{"formula": "[Sc(OH)2(H2O)4]⁺(aq)", "case": "oct., spin mult. 1", "xc": "B3LYP-D4/C-PCM with 12 explicit outer waters", "mean Sc–OH bond distance [Å]": 1.996, "Sc–water bond distance (avg.) [Å]": 2.222, "average number of solute–outer water hydrogen bonds with the solute as donor": 9.5, "average number of hydrogen bonds accepted from outer-sphere water molecules": 3.5}